DFT results

| compound | space group | system | theory | remark | result |
|---|---|---|---|---|---|
| SrBiAs | C2/c | Ba substituting for Sr, 1 in 10 | GGA-PBEsol | doubtful | DOS within ~0.4 eV of E_F 0.343 states/eV per atom |
| orthorhombic Au₂TiZn₂ | Cmcm | - | rev-vdW-DF2 | - | DOS within ~0.2 eV of E_F 0.421 states/eV per atom |
| orthorhombic copper germanium telluride | Fdd2 | neutral Te vacancy (site 3 of 3), 24-atom simulation cell, with respect to the elemental phases | MACE-MPA-0 (machine-learned potential) | - | formation energy E_f 1.3 eV |
| rhombohedral AuCo₂Sn₄ | R-3m | - | MACE-MPA-0 (machine-learned potential) | - | atomic volume 20 Å³/atom |
| Mg3Ag12Al | P4/mmm | neutral Al interstitial, 32-atom cell | BLYP | doubtful | DOS within ~0.4 eV of E_F 0.310 states/eV per atom |
| tetragonal Br₂Cs | I4/mmm | (110) surface plane, 6.9 Å thin film | r²SCAN | - | ionization potential (IP) 5.8 eV |
| tetragonal Au₂SrZn₂ | P4/nmm | (100) surface plane, 9.0 Å thin film | LDA | doubtful: the k-mesh, or the interpolation on it, may be too coarse | DOS within ~0.2 eV of E_F 0.424 states/eV per atom |
| triclinic magnesium metatitanate | P-1 | (100) surface plane, 5.0 Å thin film | GGA-PBEsol | - | CBM depth below vacuum 2.3 eV |
| rhombohedral Ba₂CuPPd₆ | R-3m | (11-20) surface plane, 6.8 Å thin film | r²SCAN | - | DOS within ~0.2 eV of E_F 0.481 states/eV per atom |
| RhAsTe | P213 | (001) surface, 6.2 Å film | HSEsol | - | ionization potential (IP) 5.2 eV |
| monoclinic Ga₅HfMg₂ | C2/m | Sn dopant on a Ga site (next to 8 Ga and 4 Hf), substituted fraction x = 1/20 | r²SCAN | - | lattice constant a 5.715 Å; lattice constant b 5.708 Å; cell parameter along the c axis 9.100 Å; ⟨d⟩ from the doped site to its 12 NNs 2.992 Å; relative variation of the volume per atom 1.878 % |
| monoclinic GaIn₅Se₆ | Cm | - | rev-vdW-DF2 | - | atomic volume 29 Å³/atom |
| tetragonal OZr₂ | P4₂/mnm | - | r2SCAN+D3(BJ)-ATM | - | atomic volume 16 Å³/atom |
| CoPtNi2Al2 | P4mm | (110) surface, 6.0 Å film | HSE | - | theoretical band gap 0.0 eV |
| tetragonal P₂Ti₂W | P4/mbm | - | BLYP | - | DOS within ~0.4 eV of E_F 0.650 states/eV per atom |
| Nb₈Pt | - | film with its surfaces parallel to the (110) planes, approx. thickness 14 Å, Ta instead of the outermost Nb | SOGGA | - | electron work function 4.8 eV |
| orthorhombic yttrium nickelate | - | (100) surface plane, 5.5 Å thin film | HSE | - | maximum site-projected spin moment 0.916 μ_B |
| orthorhombic cadmium metastannate | Pnma | Ge dopant on a Sn site, substituted fraction x = 1/8 | SevenNet-l3i5 (machine-learned potential) | - | substitution energy E_sub 0.5 eV |
| orthorhombic Al₅CuPtSr | Imm2 | neutral Al-on-Pt antisite defect, 32-atom supercell | HSE | - | DOS within ~0.4 eV of E_F 0.231 states/eV per atom |
| triclinic C₃₅Si₃₃Zn₂ | P1 | closely spaced impurity pair | r2SCAN+rVV10 | doubtful: it includes the strain energy of another functional's geometry | energy change ΔE on forming the pair from isolated defects -0.517 eV |
| HfNb2Ga2 | P4/mbm | - | r²SCAN | - | atomic volume 17 Å³/atom |
| MgGaSnN3 | Cc | neutral Sn vacancy, 36-atom cell | LDA | - | total magnetic moment per cell 3.997 μ_B; maximum site-projected spin moment 1.047 μ_B |
| Ti3Nb2C4 | C2/m | - | HSE | - | DOS within ~0.2 eV of E_F 0.264 states/eV per atom |
| Li2SnS2Se | Cmc21 | - | HSE | - | lattice constant a 12.16 Å; lattice constant b 7.011 Å; cell parameter along the c axis 6.578 Å; theoretical density 3.264 g/cm3; mean nearest-neighbour (NN) spacing 2.411 Å; average distance from Sn to its 4 nearest neighbors 2.468 Å |
| tetragonal CuPdSn | I4/mmm | (001) surface plane, 6.8 Å thin film | HSE | doubtful | DOS within ~0.2 eV of E_F 0.388 states/eV per atom |
| 1T-silicon ditelluride | P-3m1 | Nb dopant on a Si site, substituted fraction x = 1/18 | HSE06+D3(BJ) | doubtful | DOS within ~0.4 eV of E_F 0.308 states/eV per atom |
| monoclinic CdCsCuSe₂ | C2/m | neutral Cd vacancy, 30-atom simulation cell, with respect to the elemental phases | GGA-PBEsol | - | formation energy E_f 1.5 eV |
| monoclinic HfO₆V₂ | C2/m | (110) surface plane, 12.9 Å thin film | GGA-PBEsol | - | maximum site-projected spin moment 0.798 μ_B |
| tetragonal BrCl₅MnRb₂ | I4mm | neutral Cl-on-Br antisite defect, 36-atom simulation cell, with respect to the elemental phases | SCAN+rVV10 | doubtful: it includes the strain energy of another functional's geometry | formation energy E_f -0.3 eV |
| Cu₂MnRb₂Te₄ | - | film with its surfaces parallel to the (110) planes, about 8 Å thick, orientation given in the ordered crystal's axes, with sulfur in place of the outermost tellurium | LDA | - | maximum site-projected spin moment 3.387 μ_B |
| orthorhombic Al₅Cr₂V₂ | Immm | - | r²SCAN | doubtful: the cell and its end members may not have kept one structure | enthalpy of mixing ΔH_mix from the I4/mmm end members V₄Al₅ and Cr₄Al₅ -56.24 meV/atom |
| triclinic FeMn₂Ni₆Pd₂Pt | P1 | - | r²SCAN | - | net magnetization 1.3 μB/atom |